Simulation summary

Crystal, Space group, Case, Theory, Remark, Result
CaIrFeGe2, "I-4m2, No. 119", "Zn_Fe defect, on 1 of 5 sublattice sites", r2SCAN meta-GGA, -, lattice parameter a 4.072 Å; cell parameter along the c axis 10.67 Å; mean dopant–neighbour distance over the 4 closest atoms 2.490 Å; atomic volume change ΔΩ/Ω0 0.617 %
AgAlTe2, I-42d, "V substituting for Al, 1 in 8", MACE-MPA-0+D3(BJ) (machine-learned potential), -, energy of substitution 1.33 eV
MgCd6ZnSe8, I-4m2, "neutral H interstitial, 32-atom cell, from the pure elements", DFT (PBEsol), doubtful, formation energy E_f 1.48 eV
Nb4GeSe8, "P-1, No. 2", "neutral V_Se defect (site 1 of 4), 26-atom cell, chemical potentials of the pure elements", rVV10, -, formation energy E_f 3.02 eV
Au4In5Sn3, "R3m, No. 160", -, HSE06 hybrid DFT, -, DOS near EF (about ±0.4 eV) 0.305 states/eV per atom
SrRuSi2, "P2_1/m, No. 11", -, r2SCAN+rVV10, -, DOS near EF (about ±0.2 eV) 0.396 states/eV per atom
BaPdSn3, -, "(100) film, about 10 Å thick, with Au for the outermost Pd", DFT (PBEsol), -, mean nearest-neighbour (NN) spacing 2.853 Å; thickness between the outermost atoms 7.676 Å; dNN between a substituted site and the rest of the film 2.675 Å
Ba4SrAu5(110) slab, "P4/mmm, No. 123", d_slab = 11.0 Å, r2SCAN meta-GGA, -, surface energy 0.52 J/m²